First-principles data

When a free-standing (001) film of 6 cation layers cut from polar orthorhombic (Pca21) Hf0.5Zr0.5O2 (polar axis c, Hf and Zr in alternate planes, with 1 H2O taken up on each face per 26 Å² cell, faces named by its polarization as cut) is calculated with r²SCAN+rVV10 (remark: not checked against measurements; the film left that phase as it relaxed, and what it became depends on the search), the average M–O_2c bond length on the negative polar face is 1.96 angstrom, the average Bader charge of O bonded to 2 cations at the negative polar face is -1.25 e, the average M–O_3c bond length on the negative polar face is 2.11 angstrom, the average Bader charge of O bonded to 3 cations at the negative polar face is -1.33 e, the average M–O_4c bond length on the negative polar face is 2.19 angstrom and the average Bader charge of O bonded to 4 cations at the negative polar face is -1.34 e.

We ran r²SCAN+rVV10 on a (111)-cut slab of r-phase (R3) HfO$_2$ with 5 cationic layers and vacuum on both sides (indexed on a 5.1 × 5.1 × 5.1 Å cell, in-plane lattice relaxed, with areas as cut, bare, faces named by its polarization as cut) (remark: not checked against measurements; the film left that phase as it relaxed, and what it became depends on the search) and found that its ⟨M–O⟩ bond length of 2-coordinated O at the positive polar (P⁺) termination is 2.01 angstrom, its average Bader charge of O_2c on the P+ surface is -1.29 e, its ⟨M–O⟩ bond length of 3-coordinated O at the positive polar (P⁺) termination is 2.15 angstrom, its average Bader charge of O_3c on the P+ surface is -1.34 e, its ⟨M–O⟩ bond length of 4-coordinated O at the positive polar (P⁺) termination is 2.16 angstrom and its average Bader charge of O_4c on the P+ surface is -1.34 e.